Crystal & Symmetry & System & Theory & Remark & Result \\
\hline
ScFBrI & R3m & - & B3LYP & - & computed energy band gap 2.92 eV \\
SrCuIn$_{2}$Sn & I4mm & same cell size and shape as SrAgIn$_{2}$Sn & DFT (LDA) & - & computed energy band gap 0.00 eV \\
Cu$_{2}$Ga$_{2}$STe$_{3}$ & C2 & - & DSH+SOC & - & computed energy band gap 1.61 eV \\
In$_{3}$Al$_{2}$As$_{4}$Sb & Imm2 & - & PET-OMat-S (machine-learned potential) & - & wavenumber of the lowest-lying optical phonon at the Brillouin zone centre (negative if imaginary) 41.44 cm⁻¹ \\
ordered Si$_{0.5}$Ge$_{0.125}$Sn$_{0.375}$ & R3m & -2% (0001) biaxial strain & DFT-HSE06 & - & computed energy band gap 0.00 eV \\
NaSbSe$_{3}$ & C2/m & - & HLE17 & - & hole eff. mass (directional harmonic avg.) 0.825 m0 \\
Pt$_{2}$CuZn & Cmmm & - & HSE12s & without LO-TO splitting & top zone-centre optical mode 225 cm⁻¹ \\
Ca$_{2}$CN$_{2}$BrI & Cm & - & DFT-r2SCAN & - & formation enthalpy -1.54 eV atom⁻¹ \\